{"formula": "Y4BS3", "sg": "Cmmm", "xc": "r2SCAN meta-GGA", "density [g/cm³]": 4.58, "energy above competing phases [meV/atom]": 9, "cohesive energy [eV/atom]": 5.82, "states at Fermi level [per eV per atom]": 0.25}
{"formula": "stannite Cu2HgGeTe4", "sg": "I-42m", "xc": "HSE06 with spin-orbit coupling where it matters, over all directions", "electron effective mass [electron masses]": 0.17}
{"formula": "Rh2In5", "sg": "P63/mmc", "xc": "rev-vdW-DF2", "volume [Å³ per atom]": 20.0}
{"formula": "Rh2Ca", "sg": "Fd-3m, cubic", "xc": "DFT (PBEsol)", "volume [Å³ per atom]": 17.2}
{"formula": "Zr6ON2", "sg": "P42/mnm", "xc": "r2SCAN meta-GGA", "calculated band gap [eV]": 0.00}
{"formula": "(114)-oriented scheelite thulium orthovanadate surface", "xc": "r2SCAN meta-GGA", "surface energy [J/m²]": 1.04}
{"formula": "Nb2V2C3", "sg": "C2/m", "case": "(001) surface", "xc": "r2SCAN meta-GGA", "surface energy [J/m²]": 2.38}
{"formula": "Cu3Mo2O8(OH)2", "sg": "P-1", "case": "temperature: 300", "xc": "Boltzmann equation in PET-OMat, on a structure that the potential relaxed and DFT didn't", "mean width of the phonons, as a share of their frequency, at 300 K by the Boltzmann equation in a learned potential [%]": 5.69, "share of the lattice thermal conductivity that is tunnelling between modes at 300 K by the Boltzmann equation in a learned potential [%]": 34.05, "share of the heat-carrying phonons' scattering that is by four-phonon collisions at 300 K by the Boltzmann equation in a learned potential [%]": 22.8, "free path beyond which half of the heat is carried at 300 K by the Boltzmann equation in a learned potential [nm]": 4.9}
{"formula": "(130)-oriented GaTi4C2 surface", "sg": "Cmcm, orthorhombic", "xc": "r2SCAN meta-GGA", "work function [eV]": 4.06}
{"formula": "(001)-oriented HgY5Te4 surface", "sg": "I4/m, tetragonal", "xc": "r²SCAN+rVV10", "surface energy [J/m²]": 0.70}
{"formula": "AgCuNd", "sg": "C2/m, monoclinic", "xc": "r2SCAN meta-GGA", "remark": "4f moments left out", "magnetic moment [μB per atom]": 0.00}
{"formula": "Pt3Si", "sg": "C2/m", "case": "(110) surface", "xc": "r2SCAN meta-GGA", "work function [eV]": 5.42}
{"formula": "Cu6Pd12Te", "sg": "R-3, rhombohedral", "xc": "r2SCAN meta-GGA", "density [g/cm³]": 10.93, "energy above competing phases [meV/atom]": 38, "cohesive energy [eV/atom]": 4.04, "states at Fermi level [per eV per atom]": 0.68}
{"formula": "IrSrSi3", "sg": "I4mm, tetragonal", "xc": "r2SCAN meta-GGA", "shear modulus [GPa]": 57, "Young's modulus [GPa]": 147}
{"formula": "Ti6CN3", "sg": "P21/m, monoclinic", "xc": "r2SCAN meta-GGA", "bulk modulus [GPa]": 214}
{"formula": "Sc3Se4", "sg": "Cmmm, orthorhombic", "xc": "r2SCAN meta-GGA", "phonon-limited resistivity at 300 K along the best direction [μΩ cm]": 26.78}